Calculated properties

one Ta atom on free-standing monolayer 1H-MoS2 with two neighbouring empty S columns; r2SCAN+rVV10 (remark: this method missed its lab check; a lower state that displaces an atom of the sheet isn't counted); E_sheet + E_free atom − E_sheet+atom at the most stable site 7.59 eV; energy change on moving one Ta atom from the bulk to its most stable site 0.72 eV; energy change from an adatom on the pristine sheet to the most stable site -4.47 eV
lone sodium atom on a free-standing one-layer 1H-MoS2 membrane with a small pore of two neighbouring missing S columns; r2SCAN+rVV10 (remark: this method missed its lab check; a lower state that displaces an atom of the sheet isn't counted); E_sheet + E_free atom − E_sheet+atom at the most stable site 2.79 eV; energy change on moving one Na atom from the bulk to its most stable site -1.66 eV; energy change from an adatom on the pristine sheet to the most stable site -1.30 eV
single Al atom on freestanding 1T-ZrS2 monolayer with two S vacancies at nearest sites on opposite faces; RPBE on r2SCAN+rVV10 geometries (remark: the same calculation in r2SCAN+rVV10 missed its lab check; the empty opening is metastable); E_sheet + E_free atom − E_sheet+atom at the most stable site 2.31 eV; transition-state energy relative to the isolated atom, for passage through the sheet -1.38 eV; energy change from an adatom on the pristine sheet to the most stable site -0.22 eV; saddle-point energy for permeation through the sheet, relative to an adatom on the pristine sheet 0.71 eV
one Ni atom on free-standing monolayer 1T-HfS2 with one S vacancy in the upper face; r2SCAN+rVV10 (remark: this method missed its lab check); E_sheet + E_free atom − E_sheet+atom at the most stable site 4.61 eV; transition-state energy relative to the isolated atom, for passage through the sheet -2.98 eV; energy change on moving one Ni atom from the bulk to its most stable site 0.23 eV; transition-state energy for passing through the sheet, relative to bulk Ni 1.86 eV; energy change from an adatom on the pristine sheet to the most stable site -0.39 eV; saddle-point energy for permeation through the sheet, relative to an adatom on the pristine sheet 1.24 eV
one W atom on free-standing pristine monolayer 1H-MoS2, at 4% biaxial tension; RPBE on r2SCAN+rVV10 geometries (remark: the same calculation in r2SCAN+rVV10 missed its lab check); E_sheet + E_free atom − E_sheet+atom at the most stable site 4.14 eV; transition-state energy relative to the isolated atom, for passage through the sheet -2.50 eV
single Ga atom on suspended single-layer 1T-PtS2 with one V_S in the top face; HSE06+rVV10 on r2SCAN+rVV10 geometries (remark: the same calculation in r2SCAN+rVV10 missed its lab check; may not be converged; a lower state that displaces an atom of the sheet isn't counted); E_sheet + E_free atom − E_sheet+atom at the most stable site 3.37 eV; energy change from an adatom on the pristine sheet to the most stable site -1.64 eV
one Cd atom on free-standing pristine monolayer 1T-PtSe2; rev-vdW-DF2 on r2SCAN+rVV10 geometries (remark: the same calculation in r2SCAN+rVV10 missed its lab check; may not be converged); E_sheet + E_free atom − E_sheet+atom at the most stable site 0.08 eV; transition-state energy relative to the isolated atom, for passage through the sheet 2.02 eV
Cu (space group Fm-3m), N_i–S_Cu defect pair, supercell size: 108 sites; r²SCAN (remark: not checked against measurements); binding energy (most stable structure identified, positive for attraction and negative for repulsion) 0.181 eV
Hf single atom on suspended monolayer h-BN with a single V_N defect; HSE06+rVV10 on r2SCAN+rVV10 geometries (remark: the same calculation in r2SCAN+rVV10 missed its lab check; a lower state that displaces an atom of the sheet isn't counted); E_sheet + E_free atom − E_sheet+atom at the most stable site 3.88 eV; energy change from an adatom on the pristine sheet to the most stable site -3.10 eV
Au on free-standing 1L h-BN with a V_B under +2% biaxial strain (tensile); rev-vdW-DF2 on r2SCAN+rVV10 geometries (remark: the same calculation in r2SCAN+rVV10 missed its lab check); E_sheet + E_free atom − E_sheet+atom at the most stable site 3.93 eV; transition-state energy relative to the isolated atom, for passage through the sheet -3.28 eV; energy change from an adatom on the pristine sheet to the most stable site -3.53 eV; saddle-point energy for permeation through the sheet, relative to an adatom on the pristine sheet -2.88 eV
Ca single atom on defective free-standing graphene with one C vacancy; rev-vdW-DF2 on r2SCAN+rVV10 geometries (remark: the same calculation in r2SCAN+rVV10 missed its lab check); E_sheet + E_free atom − E_sheet+atom at the most stable site 3.58 eV; transition-state energy relative to the isolated atom, for passage through the sheet 2.21 eV; energy change from an adatom on the pristine sheet to the most stable site -2.67 eV; saddle-point energy for permeation through the sheet, relative to an adatom on the pristine sheet 3.13 eV
one V atom on free-standing monolayer graphene with a single-hexagon pore of six missing atoms; HSE06+rVV10 on r2SCAN+rVV10 geometries (remark: the same calculation in r2SCAN+rVV10 missed its lab check); E_sheet + E_free atom − E_sheet+atom at the most stable site 7.08 eV; energy change from an adatom on the pristine sheet to the most stable site -6.32 eV
single Ru atom on freestanding 1T-PtSe2 monolayer with two Se vacancies at nearest sites on opposite faces; r2SCAN+rVV10 (remark: this method missed its lab check; a lower state that displaces an atom of the sheet isn't counted); E_sheet + E_free atom − E_sheet+atom at the most stable site 5.23 eV; energy change on moving one Ru atom from the bulk to its most stable site 1.44 eV; energy change from an adatom on the pristine sheet to the most stable site -2.21 eV
Ga single atom on pristine 1T-phase TiS2 monolayer, free-standing; rev-vdW-DF2 on r2SCAN+rVV10 geometries (remark: the same calculation in r2SCAN+rVV10 missed its lab check); E_sheet + E_free atom − E_sheet+atom at the most stable site 2.95 eV; transition-state energy relative to the isolated atom, for passage through the sheet 0.30 eV
Zn single atom + V_S(top) in free-standing 1H-WS2 monolayer; r2SCAN+rVV10 (remark: this method missed its lab check); E_sheet + E_free atom − E_sheet+atom at the most stable site 0.61 eV; transition-state energy relative to the isolated atom, for passage through the sheet 4.99 eV; energy change on moving one Zn atom from the bulk to its most stable site 1.08 eV; transition-state energy for passing through the sheet, relative to bulk Zn 6.68 eV; energy change from an adatom on the pristine sheet to the most stable site -0.44 eV; saddle-point energy for permeation through the sheet, relative to an adatom on the pristine sheet 5.16 eV
one In atom on free-standing monolayer h-BN with a six-atom hole (one ring) whose 6 rim atoms each carry one H; rev-vdW-DF2 on r2SCAN+rVV10 geometries (remark: the same calculation in r2SCAN+rVV10 missed its lab check); E_sheet + E_free atom − E_sheet+atom at the most stable site 0.50 eV; transition-state energy relative to the isolated atom, for passage through the sheet 0.92 eV; energy change from an adatom on the pristine sheet to the most stable site -0.21 eV; saddle-point energy for permeation through the sheet, relative to an adatom on the pristine sheet 1.21 eV